NbRh2Zn (space group I4/mmm) (+1.8% shear strain between [001] and [110]) was studied in DFT-PBEsol, where its R at 589 nm equals 56.65 %, its n at 589 nm equals 4.819, its optical constant k at λ = 589 nm equals 3.256, its n at 193 nm equals 1.017 and its optical constant k at λ = 193 nm equals 2.401.